Computed values

DFT-PBEsol predicts that the jump of one solute Cr atom into a neighboring Mo vacancy in Mo (Im-3m) (2.73 Å jump with fractional vector 0.5, 0.5, 0.5) (remark: not checked against measurements) has a migration barrier of 1.23 eV.
CCSD(T)//PBE0-D3(BJ) gives the gas-phase reaction Zr(NEt2)(OMe)3 → ZrH(OMe)3 + EtN=CHMe (remark: not checked against measurements) a ΔrH(298 K) of 171.4 kJ/mol.
DFT (r2SCAN) gives S on Si's site next to interstitial N in diamond cubic Si (Fd-3m) (charge +1, Cs symmetry, local vibrational mode: the 2nd highest of 3) an ω_harm of 688 cm-1, a vibrational wavenumber in the harmonic approximation using a cell with 64 sites and a single k point of 707 cm-1, a harmonic frequency ω with nitrogen-15 substituted for the defect's nitrogen-14 atom of 675 cm-1 and a harmonic vibrational frequency with silicon-30 substituted for silicon-28 at a site 1.73 Å from the defect's nitrogen atom of 682 cm-1.
DD-PBE0 predicts that interstitial H in amorphous In-Ga-Zn-O with an In:Ga:Zn atomic ratio of 1:4:1 (remark: a learned potential made the glass; not checked against measurements; some of its traps are shallow in r2SCAN, and may ionise in a larger cell) has a standard deviation over samples of the +1/-1 occupancy level, each charge at its most stable site of 0.14 eV.